Calculated properties

Compound, Symmetry, Theory, Screened Coulomb parameter N(EF)⟨W⟩_FS
1T-TiTe2, P-3m1, a calculation of the electrons' pair interaction (RPA screening on LDA's bands), 0.31